First-principles data

formula  space group  system  theory  volume per atom [Å^3/atom]
PtNi2Ge4  R-3m  -1.2% biaxial strain in the (0001) plane  r2SCAN  15.0